YSc2N3 in C2/m, monoclinic, (001) biaxial strain, ε = +1.5%
functional: WC
theoretical E_g: 0.00 eV